Computed values

Calculations on KLiZnTe2(100) (space group C2/m) (18.0 Å film) with optB86b-vdW yield a CBM depth below vacuum of 2.82 eV. Calculations on Pt3PdCoNiSi6 (space group Pm) with optB86b-vdW yield a mean density of states in a window of roughly ±0.4 eV centred on EF of 0.168 states/eV per atom. With vdW-DF-C09, we obtain for a neutral vacancy on the tellurium sublattice (next to 4 Cd) in Mg2Cd2ZnTe5 (space group I-4m2) (50-atom cell, from the pure elements) (remark: doubtful: it includes the strain energy of another functional's geometry) a formation energy of 2.56 eV. Calculations on Te substituting for Cl (site 2 of 2) in Fr2AsCl5 (space group I4mm) (1 in 20) with r2SCAN+rVV10 (remark: doubtful: it includes the strain energy of another functional's geometry) yield an energy of substitution of 3.01 eV. Calculations on Ga5PAs3Sb (space group Cm) with PET-OMAD-S+D3(BJ) (machine-learned potential) yield a bulk modulus K of 69 GPa. With SOGGA, we obtain for PrNi2Ge2 (space group I4/mmm) a largest single-site spin moment (m_max) of 1.847 Bohr magnetons. Calculations on FeSbTe(001) (space group P2_1/c) (5.9 Å film) with DFT (PBEsol) yield an average nearest-neighbour interatomic distance of 2.538 Å, a distance between the top and bottom atomic planes of the slab of 4.086 Å and a minimum nearest-neighbour distance of 2.470 Å. With DFT (PBEsol), we obtain for InGaS2Se (space group Cm) a bulk modulus K of 29 GPa. With DFT (PBEsol), we obtain for Hf4Mn (space group I4/m) a V/N of 19.0 Å^3/atom. Calculations on Ga substituting for Mg (site 1 of 4) in Mg9In2Al (space group P4/mmm) (1 in 36) with r2SCAN+SOC yield a mean density of states in a window of roughly ±0.4 eV centred on EF of 0.378 states/eV per atom. Calculations on CsKZn2As2(11-20) (space group P-3m1) (8.4 Å film) with HSE12 yield a calculated lowest direct band-gap energy E_dir of 1.948 eV. Calculations on RhNi4Cu15 (space group P4/mmm) with r2SCAN+rVV10 (remark: doubtful: it includes the strain energy of another functional's geometry) yield a formation energy per atom of 0.04 eV/atom.